Calculated properties

* Ge4 La2 Rh3 Zn1 (space group P4̄m2), neutral Zn on the Rh site (4-fold site), 30-atom cell, from the pure elements: PET-OMat-S (machine-learned potential) defect formation energy 0.2 eV
* V2WFe (space group Fm-3m), neutral W vacancy, 32-atom cell, from the pure elements: r2SCAN meta-GGA defect formation energy 1.7 eV
* LiCdBO3 (space group P-6), In substituting for Cd, 1 in 6: HSE06 hybrid DFT calculated max. energy gap near EF 3.400 eV, calculated E_gap (HOMO-LUMO) 0.000 eV
* Zn4SSeTe2 (space group Amm2): DFT (PBEsol) electron effective mass 0.11 m0
* Y2In2SeS5 (space group Cm): r²SCAN+D3(BJ) harmonic average of the effective mass of holes over crystal directions 0.846 m0, alloy formation enthalpy from the P3m1 parent compounds YInSe₃ and YInS₃ 15.62 meV/atom
* Ge1 In1 S3, Te replacing S in a sheet, 4.17% Te: DFT-LDA (remark: doubtful) valence band maximum below the vacuum level 6.3 eV
* Al2 Ga2 Ru1 Sc3 Zn1 (space group Amm2): PET-MAD-S 1.6 (machine-learned potential) aggregate shear-wave velocity VS 3.226 km/s, θD^el 411.7 K
* Ga1 Ge2 Ni2(100) slab (space group Pmmn), 8.0 Å film: SevenNet-l3i5 (machine-learned potential) surface energy per unit area 0.6 J m⁻²
* ordered Mg₀.₅Cd₀.₅Se(010) slab (space group Cm), 6.4 Å film: HISS+SOC E_vac − E_CBM 3.4 eV
* strontium nitride hydride (space group P3̄m1): DFT (PBEsol) unit cell dimension a 3.690 Å, unit-cell edge length c 6.465 Å, mass density 4.144 g/cm^3, average nearest-neighbor distance ⟨dNN⟩ 2.613 Å, average distance from Sr to its 6 nearest neighbors 2.680 Å
* Se2 Te1, 2D sheet: SG4 valence band maximum below the vacuum level 5.5 eV
* Ag7Al3 (space group Pmm2): PET-MAD-S 1.6 (machine-learned potential) bulk modulus K 87 GPa
* famatinite Cu₃SbS₄ (space group I4̄2m), Pd replacing Sb, 1 in 4: SOGGA11 average DOS within approximately ±0.4 eV of the Fermi level 0.407 states/eV per atom
* Ca1 F6 Mn1(010) slab (space group C2/m), 8.6 Å film: r2SCAN meta-GGA valence band maximum below the vacuum level 8.0 eV
* Co2 Ni3 (space group R3̄m): r²SCAN+rVV10 (remark: doubtful: it includes the strain energy of another functional's geometry) formation energy from the elements 0.0 eV/atom
* Rb2ScAlF4Cl4 (space group I4/mmm): SCAN+rVV10 formation energy from the elements -3.1 eV/atom
* Hf6PdSb (space group Pm-3): DFT (PBEsol) highest phonon frequency at q = 0 for the cell used in the calculation 217.8 cm-1, ν (Hill average) 0.304, longitudinal sound speed in the polycrystalline material 3.894 km/s, aggregate shear-wave velocity VS 2.067 km/s, θD^el 253.3 K
* Ba3Ga2Ge2 (space group Immm), (010) surface, 5.0 Å film: WC (remark: doubtful: it includes the strain energy of another functional's geometry) surface energy per unit area 0.9 J m⁻²
* Cs2 F5 O1 Sb1 (space group I4mm): DFT (PBEsol) C33 20.26 GPa, C44 5.34 GPa, ν (Hill average) 0.331, longitudinal sound speed in the polycrystalline material 2.219 km/s, aggregate shear-wave velocity VS 1.114 km/s, θD^el 133.5 K
* Al1 Ga2 Hf2 (space group Fdd2), neutral Ga on the Al site, 30-atom cell, from the pure elements: r2SCAN meta-GGA defect formation energy 0.1 eV
* Bi2 Sb1 Sc1 Se6 (space group Cm), 2D sheet, 1 layer: r2SCAN meta-GGA harmonic average of the effective mass of holes over crystal directions 0.693 m0
* Cs2PtI2Br2 (space group Pmm2): HSE06 hybrid DFT mass density 4.309 g/cm^3, average nearest-neighbor distance ⟨dNN⟩ 2.876 Å, unit cell dimension a 5.104 Å, unit-cell parameter b 8.133 Å, unit-cell edge length c 8.120 Å, average distance from I to the nearest atom 2.598 Å
* Au1 Ca2 Cu1 (space group P4/mmm): TM average DOS within approximately ±0.4 eV of the Fermi level 0.644 states/eV per atom
* Mg1 Sn4 Te5(112̄0) slab (space group R3̄m), 4.4 Å film: HSE03 valence band maximum below the vacuum level 5.2 eV
* C5 Hf1 Ta3 W1 (space group I4mm): r²SCAN+SOC average DOS within approximately ±0.2 eV of the Fermi level 0.315 states/eV per atom
* C3 Ge2 S3 Si1 Zn3 (space group P31m): WC harmonic average of the effective mass of holes over crystal directions 0.513 m0
* Ba3 Cl2 Si1 (space group Immm): mBEEF (remark: doubtful: it includes the strain energy of another functional's geometry) formation energy from the elements -1.7 eV/atom
* La3 Sb2 Sn1(010) slab (space group Immm), 9.7 Å film: AM05 work function Φ 3.7 eV
* B2 C1 Rh2 Sm1(100) slab (space group I4/mmm), 3.8 Å film: DFT (PBEsol) average DOS within approximately ±0.2 eV of the Fermi level 1.880 states/eV per atom, spin polarisation near the Fermi level 75.71 %, largest atomic spin magnetic moment 5.354 Bohr magnetons
* Ga1 Te5 Y6 (space group C2/m), La replacing Y (site 1 of 2), 1 in 18: HSE06 hybrid DFT average DOS within approximately ±0.4 eV of the Fermi level 0.367 states/eV per atom
* C2 Hf2 N1 Ti1 (space group P3m1), neutral Ti vacancy, 24-atom cell: DFT (PBEsol) average DOS within approximately ±0.4 eV of the Fermi level 0.242 states/eV per atom
* Pb6 S5 Te1 (space group P2/m): HSE06 hybrid DFT formation energy from the elements -0.5 eV/atom